First-principles data

Q: What does PBEsol give for D022 MoNi₃ (space group No. 139) (remark: without LO-TO splitting)?
A: The highest phonon wavenumber at q = 0 (without LO–TO splitting) is 264 cm⁻¹.

Task: estimate the PET-MAD-S 1.6 (machine-learned potential) result for CsZnBr₃ (space group No. 12) (remark: without LO-TO splitting).
Answer: highest phonon wavenumber at q = 0 (without LO–TO splitting) 244 cm⁻¹

Task: estimate the PBEsol result for CaPdAuAg (space group No. 119) (remark: without LO-TO splitting).
Answer: highest phonon wavenumber at q = 0 (without LO–TO splitting) 226 cm⁻¹

Task: estimate the PBEsol result for Rh2PdSi2 (space group P4/mbm) (remark: without LO-TO splitting).
Answer: highest phonon wavenumber at q = 0 (without LO–TO splitting) 462 cm⁻¹

Q: What does PBEsol give for Ti4Mo3 (space group C2/m) (remark: without LO-TO splitting)?
A: The highest phonon wavenumber at q = 0 (without LO–TO splitting) is 265 cm⁻¹.

Q: What does MACE-MPA-0 (machine-learned potential) give for AuCu₂SiS₄ (space group No. 121) (remark: without LO-TO splitting)?
A: The highest phonon wavenumber at q = 0 (without LO–TO splitting) is 430 cm⁻¹.

Task: estimate the PBEsol result for Fe9PtPd2 (space group P-3m1) (remark: without LO-TO splitting).
Answer: highest phonon wavenumber at q = 0 (without LO–TO splitting) 294 cm⁻¹

Q: What does MACE-MPA-0 (machine-learned potential) give for Sc₄C₂SSe (space group No. 187) (remark: without LO-TO splitting)?
A: The highest phonon wavenumber at q = 0 (without LO–TO splitting) is 504 cm⁻¹.